When O diffusion in bulk Rh is calculated with DFT (r2SCAN) (remark: this method missed its lab check), the energy of substitutional O relative to the lowest-energy O configuration there is 0.28 eV and the interstitial O energy relative to the most stable O site there is 0.00 eV.